Computed values

crystal	symmetry	system	functional	remark	effective mass of electrons [m_e]
LaLuO₆Y₂	P3m1, No. 156	-	WC	doubtful	1.66
AlIn₂N₆Sc₃	Cm, No. 8	-	optB86b-vdW	-	0.51
Cd₂HgMg₂Se₂Te₃	C2, No. 5	-	vdW-DF-cx	-	0.10
InSbSe₃	R3m, No. 160	two-dimensional crystal, 1-layer slab	PBE+D3(BJ)	-	0.14
Al₃BGa₃In₂N₁₂Sc₃	P3, No. 143	-	r2SCAN+D3(BJ)-ATM	-	0.27
Bi₃SbSeTe₅	Cm, No. 8	two-dimensional crystal, 2 layers thick	PBE+D3(BJ)	-	0.10
CdMg₇S₆Se₄Zn₂	P1, No. 1	-	GGA-PBEsol	-	0.20
CdMgO₃Zn	Cm, No. 8	-	LDA	-	0.18
BrIP₂Sn₂	Cm, No. 8	-	GGA-PBEsol	-	0.34
CaH₂O₂	P-3m1, No. 164	-	PBE+D3(BJ)	-	0.49
Mg₂O₆SiSn	Cc, No. 9	-	LDA	-	0.38
Bi2InGaO6	R3	-	GGA-PBE	-	0.46
β-zirconium nitride iodide	-	two-dimensional crystal, 1-layer slab	PBE+D3(BJ)	-	0.62
magnesium phosphide (Mg₃P₂)	Pn-3m, No. 224	-	rSCAN	-	0.31
CaClF	P3m1, No. 156	two-dimensional crystal, 1-layer slab	GLLB-SC	-	0.84
CdMoO₆Te	P-42₁m, No. 113	-	rev-vdW-DF2	-	1.56